When Y-O bond breaking by F⁻(aq) in Y2O3 modeled as an YCl2(H2O)-OY(OH)2(H2O) cluster (1 M etchant, 3 more waters treated explicitly, bond from the metal to the incoming group forms first) is calculated with ωB97M-V/C-PCM//B3LYP-D4 (remark: this method missed its lab check; the metal has fewer neighbors than in many solids, so may react far more easily than its film; the metal may hold too few waters; ωB97M-V's barriers on metals are below measured ones; forms with a further bridge, which can be much lower, were left out), the log10(k_Eyring/s⁻¹) per bond at 25 °C with 1 mol/L etchant is 0.7.

We ran DFT (r2SCAN) on cubic nickel disilicide (NiSi2) (Fm-3m) (fluorite phase, (001)[110] shear deformation with the remaining strain components free to relax) (remark: not checked against measurements; in r2SCAN an instability sets in before the peak; the crystal gives way abruptly) and found that its engineering shear strain at peak shear stress is 39.4 %.

We ran HSE06 on r2SCAN geometries on an H atom (neighbours In at 1.81 Å (which has 5 O), In at 1.92 Å (5 O); nearest O at 2.60 and 2.61 Å; H at 2.06 Å) at an O vacancy holding two H (charge 0; as two H on metals; the missing O was bonded to 4 In; nearest metals In at 2.2 Å, In at 2.2 Å, In at 2.2 Å, In at 2.4 Å and In at 3.7 Å) in amorphous InGaO_x (In/Ga = 3/1) (remark: such values missed their lab check, which had only other elements; a learned potential made the glass) and found that its ²H quadrupole coupling C_Q (eQV_zz/h) is 0.057 MHz and its EFG tensor asymmetry is 0.49.

When the couple [TiOCl2(OH)(H2O)2]⁻(aq)/[TiCl2(OH)3(H2O)]²⁻(aq) is calculated with ωB97M-V/SMD//B3LYP-D4 with no outer waters and a literature proton hydration energy (remark: this method missed its lab check; the method's mean absolute error on like measurements is 0.49 V), the E⁰ vs. standard hydrogen electrode is -0.80 V.

We ran RPBE + harmonic transition-state theory on rescaled r2SCAN geometries and vibrations on He hopping between interstitial positions in hexagonal dipalladium silicide (Pd2Si) (P-62m) (fastest in-plane direction within (001), 1 bar He, dilute limit, no compound formation) (remark: not checked against measurements) and found that its common logarithm of the permeability coefficient in atoms per metre per second at 100 °C is -38.5, its common logarithm of the permeability coefficient in atoms per metre per second at 400 °C is -14.2 and its common logarithm of the permeability coefficient in atoms per metre per second at 800 °C is -3.0.

We ran HSE06 on r2SCAN geometries on an H atom (of a hydroxyl; nearest O at 0.991 and 1.71 Å; its O has In at 2.18 Å (which has 5 O), In at 2.22 Å (4 O), In at 2.59 Å (6 O)) at an O vacancy holding two H (charge +2; as one H on metal and a hydroxyl; the missing O was bonded to 4 In; nearest metals In at 1.9 Å, In at 2.4 Å, In at 2.5 Å, In at 2.9 Å and Zn at 3.5 Å) in amorphous InZnO_x (In/Zn = 2/1) (remark: such values missed their lab check, which had only other elements; a learned potential made the glass) and found that its ²H quadrupole coupling C_Q (eQV_zz/h) is 0.216 MHz and its EFG tensor asymmetry is 0.09.

We ran r2SCAN on r2SCAN+rVV10 geometries on a C atom (in C5H7O2; bonded to O and 2 C; one of 2 alike) of reacted acetylacetone (enol) (split into C5H7O2 (on Zn) and H (on O)) on bare wurtzite ZnO(10-10) surface (areal coverage of 0.75 per square nanometer) (remark: other products may be lower) and found that its Bader atomic charge q(C) in the electronic ground state is 0.78 e.

When a Zn atom (with a share of the trapped electrons; neighbours O at 1.98, 2.03 and 2.08 Å; nearest metal Zn at 2.49 Å; 2.49 Å from the defect) at interstitial H (charge -1; as a hydroxyl; nearest metals Zn at 2.2 Å, Zn at 2.4 Å, Zn at 2.5 Å, Zn at 2.5 Å and Zn at 2.6 Å) in amorphous In-Zn oxide (In:Zn = 1:3) is calculated with HSE06 ΔSCF on r2SCAN geometries (remark: not checked against measurements; a learned potential made the glass; it may ionize in a larger cell; metals trap two of the electrons, and in HSE06 such forms are almost never as stable as charge +1; without the cell's charged background, about 0.2 eV higher per unit of positive charge), the zinc 2p core-level binding energy minus its mean value in the film without defects is 0.18 eV.